ωB97M-V//ωB97X-D3(BJ) predicts that the homogeneous gas-phase silylation step WOCl4 + SiHCl3 → WO(SiCl3)Cl3 + HCl has a transmission coefficient κ (Eckart tunneling, highest TS, 100 °C) of 1.5, a transmission coefficient κ (Eckart tunneling, highest TS, 200 °C) of 1.3, a transmission coefficient κ (Eckart tunneling, highest TS, 300 °C) of 1.2 and a transmission coefficient κ (Eckart tunneling, highest TS, 400 °C) of 1.1.
ωB97M-V//ωB97X-D3(BJ) gives the gas-phase reaction Si(CH3)2(N(CH3)2)2 + SiH(OSiH3)3 → SiH(CH3)2(N(CH3)2) + Si(OSiH3)3(N(CH3)2) (second reactant: a molecular model of a hydride; surface modeled: silica) a transmission coefficient κ (Eckart tunneling, highest TS, 100 °C) of 1, a transmission coefficient κ (Eckart tunneling, highest TS, 200 °C) of 1, a transmission coefficient κ (Eckart tunneling, highest TS, 300 °C) of 1 and a transmission coefficient κ (Eckart tunneling, highest TS, 400 °C) of 1.
ωB97M-V//ωB97X-D3(BJ) predicts that the gas-phase ligand exchange Pt(acac)2 + AlCl3 → Pt(acac)Cl + Al(acac)Cl2 (acac: acetylacetonate) has a transmission coefficient κ (Eckart tunneling, highest TS, 100 °C) of 1, a transmission coefficient κ (Eckart tunneling, highest TS, 200 °C) of 1, a transmission coefficient κ (Eckart tunneling, highest TS, 300 °C) of 1 and a transmission coefficient κ (Eckart tunneling, highest TS, 400 °C) of 1.
ωB97M-V//ωB97X-D3(BJ) gives the gas-phase addition Ta((CH3)3CN)(N(CH3)2)3 + SiH4 → TaH(SiH3NC(CH3)3)(N(CH3)2)3 a transmission coefficient κ (Eckart tunneling, highest TS, 100 °C) of 1, a transmission coefficient κ (Eckart tunneling, highest TS, 200 °C) of 1, a transmission coefficient κ (Eckart tunneling, highest TS, 300 °C) of 1 and a transmission coefficient κ (Eckart tunneling, highest TS, 400 °C) of 1.
ωB97M-V//ωB97X-D3(BJ) predicts that the vapor-phase conversion of MoO2I2 and SiCl3 into MoO2I and SiCl3I by an abstraction mechanism has a transmission coefficient κ (Eckart tunneling, highest TS, 100 °C) of 1, a transmission coefficient κ (Eckart tunneling, highest TS, 200 °C) of 1, a transmission coefficient κ (Eckart tunneling, highest TS, 300 °C) of 1 and a transmission coefficient κ (Eckart tunneling, highest TS, 400 °C) of 1.
ωB97M-V//ωB97X-D3(BJ) gives the gas-phase reaction HfI4 + Si(OSiH3)3 → HfI3 + SiI(OSiH3)3 (second reactant: a molecular model of an E′ centre, which is a threefold Si with an unpaired electron; surface modeled: silica) (remark: another of the model's groups binds in the highest saddle, which may lie too low) a transmission coefficient κ (Eckart tunneling, highest TS, 100 °C) of 1, a transmission coefficient κ (Eckart tunneling, highest TS, 200 °C) of 1, a transmission coefficient κ (Eckart tunneling, highest TS, 300 °C) of 1 and a transmission coefficient κ (Eckart tunneling, highest TS, 400 °C) of 1.
ωB97M-V//ωB97X-D3(BJ) predicts that the gas-phase oxidative addition WCp2 + NH3 → WH(NH2)Cp2 has an Eckart tunneling correction factor for the highest transition state on the singlet pathway at 100 °C of 4.5, an Eckart tunneling correction factor for the highest transition state on the singlet pathway at 200 °C of 2.4, an Eckart tunneling correction factor for the highest transition state on the singlet pathway at 300 °C of 1.8 and an Eckart tunneling correction factor for the highest transition state on the singlet pathway at 400 °C of 1.5.
ωB97M-V//ωB97X-D3(BJ) predicts that the gas-phase reaction SiCl3(CH2CH2CH3) + SiH(OSiH3)3 → Si(OSiH3)3(SiCl2(CH2CH2CH3)) + HCl (second reactant: a molecular model of a hydride; surface modeled: silica) has a transmission coefficient κ (Eckart tunneling, highest TS, 100 °C) of 1.7, a transmission coefficient κ (Eckart tunneling, highest TS, 200 °C) of 1.4, a transmission coefficient κ (Eckart tunneling, highest TS, 300 °C) of 1.2 and a transmission coefficient κ (Eckart tunneling, highest TS, 400 °C) of 1.2.
ωB97M-V//ωB97X-D3(BJ) predicts that the gas-phase silylation MoO2Br2 + SiHCl3 → MoO2(SiCl3)Br + HBr has a transmission coefficient κ (Eckart tunneling, highest TS, 100 °C) of 1.1, a transmission coefficient κ (Eckart tunneling, highest TS, 200 °C) of 1.1, a transmission coefficient κ (Eckart tunneling, highest TS, 300 °C) of 1 and a transmission coefficient κ (Eckart tunneling, highest TS, 400 °C) of 1.
ωB97M-V//ωB97X-D3(BJ) predicts that the gas-phase reaction Mo(MeCp)(CO)(NO) + Si(OH)(NH2)3 → MoH(OSi(NH2)3)(MeCp)(CO)(NO) (second reactant: a molecular model of a silanol on nitride; surface modeled: silicon nitride) has a transmission coefficient κ (Eckart tunneling, highest TS, 100 °C) of 1, a transmission coefficient κ (Eckart tunneling, highest TS, 200 °C) of 1, a transmission coefficient κ (Eckart tunneling, highest TS, 300 °C) of 1 and a transmission coefficient κ (Eckart tunneling, highest TS, 400 °C) of 1.
ωB97M-V//ωB97X-D3(BJ) gives the gas-phase oxidative addition of CH4 to Ru(dmbd)(CO)2 to give RuH(dmbd)(CH3)(CO)2 (dmbd: 2,3-dimethylbutadiene) a transmission coefficient κ (Eckart tunneling, highest TS, 100 °C) of 1.5, a transmission coefficient κ (Eckart tunneling, highest TS, 200 °C) of 1.3, a transmission coefficient κ (Eckart tunneling, highest TS, 300 °C) of 1.2 and a transmission coefficient κ (Eckart tunneling, highest TS, 400 °C) of 1.1.
ωB97M-V//ωB97X-D3(BJ) gives the gas-phase silylation Mo((CH3)3CN)2(N(CH3)2)2 + Si2H6 → Mo((CH3)3CN)2(N(CH3)2)(SiH3) + SiH3N(CH3)2 a transmission coefficient κ (Eckart tunneling, highest TS, 100 °C) of 1, a transmission coefficient κ (Eckart tunneling, highest TS, 200 °C) of 1, a transmission coefficient κ (Eckart tunneling, highest TS, 300 °C) of 1 and a transmission coefficient κ (Eckart tunneling, highest TS, 400 °C) of 1.
ωB97M-V//ωB97X-D3(BJ) predicts that the gas-phase oxidative addition CoCp(CO) + CH4 → CoH(CH3)Cp(CO) has an Eckart tunneling correction factor for the highest transition state on the singlet pathway at 100 °C of 1.5, an Eckart tunneling correction factor for the highest transition state on the singlet pathway at 200 °C of 1.3, an Eckart tunneling correction factor for the highest transition state on the singlet pathway at 300 °C of 1.2 and an Eckart tunneling correction factor for the highest transition state on the singlet pathway at 400 °C of 1.1.
ωB97M-V//ωB97X-D3(BJ) gives the gas-phase ligand exchange Ru(EtCp)(dmpd) + AlH3 → RuH(EtCp) + AlH2(dmpd) (dmpd: 2,4-dimethylpentadienyl) a transmission coefficient κ (Eckart tunneling, highest TS, 100 °C) of 1, a transmission coefficient κ (Eckart tunneling, highest TS, 200 °C) of 1, a transmission coefficient κ (Eckart tunneling, highest TS, 300 °C) of 1 and a transmission coefficient κ (Eckart tunneling, highest TS, 400 °C) of 1.
ωB97M-V//ωB97X-D3(BJ) predicts that the gas-phase abstraction Ti(N(CH3)2)4 + CH3 → Ti(CH3NCH2)(N(CH3)2)3 + CH4 has a transmission coefficient κ (Eckart tunneling, highest TS, 100 °C) of 4.2, a transmission coefficient κ (Eckart tunneling, highest TS, 200 °C) of 2.4, a transmission coefficient κ (Eckart tunneling, highest TS, 300 °C) of 1.8 and a transmission coefficient κ (Eckart tunneling, highest TS, 400 °C) of 1.5.
ωB97M-V//ωB97X-D3(BJ) predicts that the gas-phase reaction MoO2Br2 + Si(OCH3)(OSiH3)3 → MoO(OSi(OSiH3)3)(CH3O)Br2 (second reactant: a molecular model of a methoxy group; surface modeled: silica) has a transmission coefficient κ (Eckart tunneling, highest TS, 100 °C) of 1, a transmission coefficient κ (Eckart tunneling, highest TS, 200 °C) of 1, a transmission coefficient κ (Eckart tunneling, highest TS, 300 °C) of 1 and a transmission coefficient κ (Eckart tunneling, highest TS, 400 °C) of 1.
ωB97M-V//ωB97X-D3(BJ) gives the gas-phase protolysis Ni(CH2CHCH2)2 + CH3OH → Ni(CH2CHCH2)(CH3O) + CH3CHCH2 a transmission coefficient κ (Eckart tunneling, highest TS, 100 °C) of 1, a transmission coefficient κ (Eckart tunneling, highest TS, 200 °C) of 1, a transmission coefficient κ (Eckart tunneling, highest TS, 300 °C) of 1 and a transmission coefficient κ (Eckart tunneling, highest TS, 400 °C) of 1.
ωB97M-V//ωB97X-D3(BJ) predicts that the gas-phase reaction Ru(C2H5)Cp(CO) + HOSiH2OSiH2OH → RuH(OSiH2OSiH2OH)(C2H5)Cp(CO) (second reactant: a molecular model of a pair of neighbouring silanols; surface modeled: silica) has a transmission coefficient κ (Eckart tunneling, highest TS, 100 °C) of 2.6, a transmission coefficient κ (Eckart tunneling, highest TS, 200 °C) of 1.8, a transmission coefficient κ (Eckart tunneling, highest TS, 300 °C) of 1.5 and a transmission coefficient κ (Eckart tunneling, highest TS, 400 °C) of 1.3.
ωB97M-V//ωB97X-D3(BJ) gives the gas-phase oxidative addition CoCp(CO) + H2O → CoHCp(OH)(CO) an Eckart tunneling correction factor for the highest transition state on the singlet pathway at 100 °C of 2.3, an Eckart tunneling correction factor for the highest transition state on the singlet pathway at 200 °C of 1.7, an Eckart tunneling correction factor for the highest transition state on the singlet pathway at 300 °C of 1.4 and an Eckart tunneling correction factor for the highest transition state on the singlet pathway at 400 °C of 1.3.
ωB97M-V//ωB97X-D3(BJ) predicts that the gas-phase ligand-exchange reaction Co(CH2CHCH2)(CO)3 + SiH3N(CH3)2 → Co(N(CH3)2)(CO)3 + SiH3CH2CHCH2 has a κ(Eckart, 100 °C) at the highest triplet-path TS of 1, a κ(Eckart, 200 °C) at the highest triplet-path TS of 1, a κ(Eckart, 300 °C) at the highest triplet-path TS of 1 and a κ(Eckart, 400 °C) at the highest triplet-path TS of 1.
ωB97M-V//ωB97X-D3(BJ) predicts that the gas-phase silylation Ti(N(CH3)2)3Cp + SiH4 → Ti(N(CH3)2)2(SiH3)Cp + HN(CH3)2 has a transmission coefficient κ (Eckart tunneling, highest TS, 100 °C) of 1.3, a transmission coefficient κ (Eckart tunneling, highest TS, 200 °C) of 1.2, a transmission coefficient κ (Eckart tunneling, highest TS, 300 °C) of 1.1 and a transmission coefficient κ (Eckart tunneling, highest TS, 400 °C) of 1.1.
ωB97M-V//ωB97X-D3(BJ) gives the gas-phase reaction MoCl5 + HOSiH2OSiH2OH → Mo(OSiH2OSiH2OH)Cl4 + HCl (path: proton relay through the neighboring OH; second reactant: a molecular model of a pair of neighbouring silanols; surface modeled: silica) a transmission coefficient κ (Eckart tunneling, highest TS, 100 °C) of 1, a transmission coefficient κ (Eckart tunneling, highest TS, 200 °C) of 1, a transmission coefficient κ (Eckart tunneling, highest TS, 300 °C) of 1 and a transmission coefficient κ (Eckart tunneling, highest TS, 400 °C) of 1.
ωB97M-V//ωB97X-D3(BJ) predicts that the gas-phase reaction Ru(chd)(CO)2 + SiH3OH → RuH(OSiH3)(chd)(CO)2 (second reactant: a molecular model of a lone silanol, in its smallest model; surface modeled: silica; chd: 1,3-cyclohexadiene) has a transmission coefficient κ (Eckart tunneling, highest TS, 100 °C) of 2.6, a transmission coefficient κ (Eckart tunneling, highest TS, 200 °C) of 1.8, a transmission coefficient κ (Eckart tunneling, highest TS, 300 °C) of 1.5 and a transmission coefficient κ (Eckart tunneling, highest TS, 400 °C) of 1.3.
ωB97M-V//ωB97X-D3(BJ) gives the gas-phase reaction RuCp2 + Si(OH)3(Si(OH)3) → Ru(Si(OH)3)Cp + Si(OH)3(cyclo[CHCHCHCHCH]) (second reactant: a molecular model of an oxygen vacancy, which is an Si-Si bond; surface modeled: silica) a transmission coefficient κ (Eckart tunneling, highest TS, 100 °C) of 1, a transmission coefficient κ (Eckart tunneling, highest TS, 200 °C) of 1, a transmission coefficient κ (Eckart tunneling, highest TS, 300 °C) of 1 and a transmission coefficient κ (Eckart tunneling, highest TS, 400 °C) of 1.